First-principles data

When rhombohedral La4Ni3Pb4 (R3) is calculated with r2SCAN, the first-neighbor distance r(Ni–Ni) is 2.45 Å, the nearest-neighbour bond length d(La–Ni) is 2.69 Å, the nearest-neighbour bond length d(Ni–Pb) is 2.72 Å and the first-neighbor distance r(Pb–Pb) is 2.98 Å.